Simulation summary

Calculations on tetragonal BiHfAl in P4/nmm with DFT-HSE06 yield a formation energy per atom of -0.20 eV atom⁻¹. Calculations on orthorhombic AlZn2NO2 in Cmc21 with r²SCAN+rVV10 (remark: doubtful: it includes the strain energy of another functional's geometry) yield a formation energy per atom of -1.77 eV atom⁻¹.